compound & symmetry & theory & D(E) averaged from about 0.2 eV below to about 0.2 eV above E$_{F}$ [states/eV per atom] \\
\hline
cobalt nickel silicide (CoNi$_{5}$Si$_{3}$) & I$\bar{4}$m2 & hybrid DFT (HSE06) & 0.217 \\